Simulation summary

Hf₂Zr₂CN₃ (P3m1) / optB88-vdW / heat of formation -1.67 eV per atom
Hf2WSi6 (C222) / rMS-RPBEl / heat of formation -0.40 eV per atom
intermetallic HfZr₃Pt₂ (P4mm) / PET-OMAD-S (machine-learned potential) / heat of formation -0.72 eV per atom
intermetallic NbRuIrCo (Pmmm) / optB88-vdW / heat of formation -0.35 eV per atom